V_O near the Al2O3/GaN(0001) interface, 1.1 Å into the amorphous Al2O3 from interface 2, the N face, (000-1), of GaN against Al2O3, total charge 0, reaction: among the atoms of the O vacancy + H2, a step that breaks O-Al, Al-O, Al-Al, Al-H and O-H and forms Al-O, Al-H, Al-H, Al-O, Al-H, Al-O and Al-H | RPBE (remark: one path at one site in one model; a more direct path may be much lower; not checked against measurements) | back-reaction barrier, Eb,rev: 2.17 eV
clean ruthenium (0001) surface, reaction WCl4* → WCl3* + Cl* (further dissociation; following WCl5 → WCl4* + Cl*; the grafted W is bonded to four Ru of the surface), A = 1.01 nm² per surface cell | rev-vdW-DF2//r2SCAN+rVV10 (remark: not checked against measurements) | reverse barrier height Eb,rev: 0.16 eV